r2SCAN meta-GGA predicts that hexagonal N3Ta2Ti in P6_3/mmc, No. 194 has a formation energy of -1.25 eV per atom.